Calculated properties

We ran RPBE-D3//r2SCAN+rVV10 on SF6 adsorbed on Si(100)-(2×1) with one NH2 and one H per dimer, all NH2 on the same side of the row (coverage 0.85 per nm², reacted: split into SF4 (unbound) and 2 × F (on Si), 2 S-F bonds opened) (remark: not checked against measurements; other products may be lower) and found that its reactive adsorption energy from the gas (negative if exothermic) is -4.23 eV. We ran RPBE on SiH3Cl adsorbate on a clean TiSi2(001) substrate (C54 phase) (coverage 0.64 per nm², reacted: split into SiH3 (on Si and Ti) and Cl (on Ti), 1 Si-Cl bond opened) (remark: not checked against measurements; the thin slab distorts; the surface is metastable, as it has a lower form; other products may be lower) and found that its reactive adsorption energy from the gas (negative if exothermic) is -1.51 eV. We ran HSE06-D3//r2SCAN+rVV10 on SiCl4 on bare La2O3(0001) in its hexagonal polymorph (coverage 0.83 per nm², reacted: split into SiCl3 (on La and O) and Cl (on La), 1 Si-Cl bond opened) (remark: not checked against measurements; other products may be lower) and found that its reactive adsorption energy from the gas (negative if exothermic) is -3.23 eV. When NH3 on AlN(0001) terminated by a 3:1 mix of OH and H2O on the top Al atoms (coverage 1.00 per nm², reacted: NH4 (with H from the surface, unbound)) is calculated with RPBE-D3//r2SCAN+rVV10 (remark: not checked against measurements; the slab has an unscreened polarization field; the surface is metastable, as it has a lower form; other products may be lower), the reactive adsorption energy from the gas (negative if exothermic) is -0.75 eV. We ran rev-vdW-DF2//r2SCAN+rVV10 on acetylacetone (enol) adsorbed on hydroxylated β-Ga2O3(010), with 5.8 terminal OH and 5.8 bridging OH per nm² (coverage 0.73 per nm², reacted: split into C5H7O2 (on Ga) and H (on O), 1 O-H bond opened) (remark: not checked against measurements; other products may be lower) and found that its reactive adsorption energy from the gas (negative if exothermic) is -0.97 eV. We ran r2SCAN+rVV10 on GaMe3 adsorbed on bare NiSi(010), in the setting Pnma, whose b is the shortest axis (coverage 0.89 per nm², reacted: split into GaCH3 (on Ni and Si) and 2 × CH3 (on Si), 2 Ga-C bonds opened) (remark: not checked against measurements; the thin slab distorts; the surface is metastable, as it has a lower form; other products may be lower) and found that its reactive adsorption energy from the gas (negative if exothermic) is -2.81 eV. When BuPO3H2 adsorbed on hydroxylated monoclinic HfO2(-111), with 2.3 terminal OH and 2.3 bridging OH per nm² (coverage 0.76 per nm², reacted: split into C4H10PO3 (on Hf) and H (on O), 1 O-H bond opened) is calculated with r2SCAN+rVV10 (remark: not checked against measurements; other products may be lower), the reactive adsorption energy from the gas (negative if exothermic) is -3.58 eV. We ran RPBE-D3//r2SCAN+rVV10 on clean alpha-phase Al2O3(0001) substrate after HBr adsorption (coverage 0.73 per nm², reacted: split into Br (on Al) and H (on O), 1 Br-H bond opened) (remark: not checked against measurements) and found that its reactive adsorption energy from the gas (negative if exothermic) is -2.16 eV. We ran r2SCAN+rVV10 on SF6(ads) on clean Cu(111) (coverage 1.14 per nm², reacted: split into SF3 (unbound) and 3 × F (on Cu), 3 S-F bonds opened) (remark: this method missed its lab check; other products may be lower) and found that its reactive adsorption energy from the gas (negative if exothermic) is -2.09 eV. When BCl3 on clean amorphous InGaZnO4 (coverage 0.86 per nm², reacted: split into BCl2 (on O and Zn) and Cl (on Ga), 1 B-Cl bond opened) is calculated with r2SCAN+rVV10 (remark: not checked against measurements; one small patch, and a learned potential made the glass; other products may be lower), the reactive adsorption energy from the gas (negative if exothermic) is -3.30 eV. When SiHMe3 adsorbed on bare Ru(0001) (coverage 0.99 per nm², reacted: split into SiC3H9 (on Ru) and H (on Ru), 1 Si-H bond opened) is calculated with vdW-DF2 (remark: the same calculation in r2SCAN+rVV10 missed its lab check; other products may be lower), the reactive adsorption energy from the gas (negative if exothermic) is -0.73 eV. When AlMe3 adsorbed on bare Si0.5Ge0.5(100), with buckled dimers (p(2×2)) (coverage 0.82 per nm², reacted: split into AlC2H6 (on Ge and Si) and CH3 (on Si), 1 Al-C bond opened) is calculated with rev-vdW-DF2//r2SCAN+rVV10 (remark: the same calculation in r2SCAN+rVV10 missed its lab check; one random arrangement of the alloy; counts from the monomer, though the vapour can be largely dimers), the reactive adsorption energy from the gas (negative if exothermic) is -1.95 eV. When HF on clean β-Si3N4(10-10) (coverage 0.76 per nm², reacted: split into F (on Si) and H (on N), 1 F-H bond opened) is calculated with ωB97M-V//r2SCAN+rVV10 (remark: not checked against measurements; other products may be lower), the reactive adsorption energy from the gas (negative if exothermic) is -4.79 eV. We ran r2SCAN+rVV10 on SnCl4 on clean RuAl(110) (coverage 1.00 per nm², reacted: split into SnCl2 (on Ru) and 2 × Cl (on Al and Ru), 2 Sn-Cl bonds opened) (remark: this method missed its lab check; other products may be lower) and found that its reactive adsorption energy from the gas (negative if exothermic) is -4.70 eV. When SiH3(NMe2) adsorbed on W(110), with half a layer of O in threefold hollows (2×1) (coverage 0.88 per nm², reacted: split into SiC2H8N (on O) and H (on W), 1 Si-H bond opened) is calculated with r2SCAN+rVV10 (remark: not checked against measurements; other products may be lower), the reactive adsorption energy from the gas (negative if exothermic) is -1.88 eV. When AlEt3 adsorbed on hydroxylated rutile SnO2(110), with 4.7 terminal OH and 4.7 bridging OH per nm² (coverage 0.78 per nm², reacted: split into AlC4H10 (on O) and C2H6O (with OH from the surface, unbound), 1 Al-C bond opened) is calculated with rev-vdW-DF2//r2SCAN+rVV10 (remark: not checked against measurements; electrons probably enter the slab's conduction band, so it's sensitive to the cell and method; depends on the slab's thickness; counts from the monomer, though the vapour can be largely dimers; other products may be lower), the reactive adsorption energy from the gas (negative if exothermic) is -2.34 eV. We ran rev-vdW-DF2//r2SCAN+rVV10 on SiMe3Cl adsorbed on bare bixbyite In2O3(111) (coverage 0.56 per nm², reacted: split into SiC3H9 (on O) and Cl (on In), 1 Si-Cl bond opened) (remark: not checked against measurements; other products may be lower) and found that its reactive adsorption energy from the gas (negative if exothermic) is -2.56 eV. We ran HSE06-D3//r2SCAN+rVV10 on atomic O adsorbed on α-cristobalite SiO2(101) with 4.9 Si-CH3 per nm² (coverage 0.61 per nm², reacted: CH3O (with CH3 from the surface, on Si)) (remark: not checked against measurements; other products may be lower) and found that its reactive adsorption energy from the gas (negative if exothermic) is -5.24 eV. When HI on the bare p(2×2)-reconstructed Ge(100) surface with buckled dimers (coverage 0.78 per nm², reacted: split into I (on Ge) and H (on Ge), 1 I-H bond opened) is calculated with RPBE-D3//r2SCAN+rVV10 (remark: the same calculation in r2SCAN+rVV10 missed its lab check), the reactive adsorption energy from the gas (negative if exothermic) is -1.88 eV. When B2H6(ads) on clean Ir(111) (coverage 0.98 per nm², reacted: split into B2H3 (on Ir) and 3 × H (on Ir), 4 B-H bonds opened) is calculated with RPBE (remark: the same calculation in r2SCAN+rVV10 missed its lab check), the reactive adsorption energy from the gas (negative if exothermic) is -1.88 eV. When HCl on GaN(10-10) with every surface Ga bonded to one F and every surface N bonded to one H (coverage 1.01 per nm², reacted: split into Cl (on Ga) and HF (with F from the surface, unbound), 1 Cl-H bond opened) is calculated with RPBE-D3//r2SCAN+rVV10 (remark: not checked against measurements; other products may be lower), the reactive adsorption energy from the gas (negative if exothermic) is -0.76 eV. When HF adsorbed on fluorinated bixbyite Y2O3(111), with 3.1 bridging F per nm² (coverage 0.52 per nm², reacted: split into F (on Y) and H (on O), 1 F-H bond opened) is calculated with r2SCAN+rVV10 (remark: not checked against measurements; other products may be lower), the reactive adsorption energy from the gas (negative if exothermic) is -2.40 eV. We ran HSE06-D3//r2SCAN+rVV10 on adsorption of SiCl4 on fluorinated wurtzite ZnO(0001) carrying 5.6 bridging F per square nanometre (coverage 0.92 per nm², reacted: split into SiCl3 (on F) and Cl (on Zn), 1 Si-Cl bond opened) (remark: not checked against measurements; the slab has an unscreened polarization field; other products may be lower) and found that its reactive adsorption energy from the gas (negative if exothermic) is -2.35 eV. We ran RPBE-D3//r2SCAN+rVV10 on SiH2Cl2 adsorbed on chlorinated rutile TiO2(110), with 2.6 terminal Cl and 2.6 bridging Cl per nm² (coverage 0.87 per nm², reacted: split into SiHCl2 (on O) and H (on Cl), 1 Si-H bond opened) (remark: not checked against measurements; depends on the slab's thickness; other products may be lower) and found that its reactive adsorption energy from the gas (negative if exothermic) is -0.62 eV. We ran rev-vdW-DF2 on Cr(CO)6 on a distorted clean cubic TaN(100) surface (coverage 0.65 per nm², reacted: 4 of its O on 1 Ta, 3 of its C on 1 Ta, its Cr on 1 Ta, rearranged, and in the adsorbate 1 C-C bond formed, and in the surface 1 Ta-N bond formed) (remark: the same calculation in r2SCAN+rVV10 missed its lab check; the thin slab distorts; the surface is metastable, as it has a lower form; other products may be lower) and found that its reactive adsorption energy from the gas (negative if exothermic) is -3.13 eV. We ran RPBE on H2S(ads) on clean Ta(110) (coverage 0.81 per nm², reacted: split into S (on Ta) and 2 × H (on Ta), 2 S-H bonds opened) (remark: the same calculation in r2SCAN+rVV10 missed its lab check; other products may be lower) and found that its reactive adsorption energy from the gas (negative if exothermic) is -4.91 eV. We ran r2SCAN+rVV10 on the InMe3/Pd(111) adsorption system with no coadsorbates (coverage 0.95 per nm², reacted: split into InCH3 (on Pd) and 2 × CH3 (on Pd), 2 In-C bonds opened) (remark: this method missed its lab check) and found that its reactive adsorption energy from the gas (negative if exothermic) is -3.53 eV. We ran vdW-DF2 on SiI4(ads) on clean Co(0001) (coverage 1.19 per nm², reacted: split into Si (on Co) and 4 × I (on Co), 4 I-Si bonds opened) (remark: the same calculation in r2SCAN+rVV10 missed its lab check) and found that its reactive adsorption energy from the gas (negative if exothermic) is -3.75 eV. When CF3COOH adsorbed on bare Cu2O(111) (coverage 0.81 per nm², reacted: split into C2O2F3 (on Cu) and H (on O), 1 O-H bond opened) is calculated with rev-vdW-DF2//r2SCAN+rVV10 (remark: not checked against measurements; other products may be lower), the reactive adsorption energy from the gas (negative if exothermic) is -1.48 eV.